compound	space group	method	ΔH_f [eV per atom]
LiCd2InS4	I-42m	hybrid DFT (HSE06)	-0.9
Sc6Ru2LiAg3	I4mm	DFT (PBEsol)	-0.4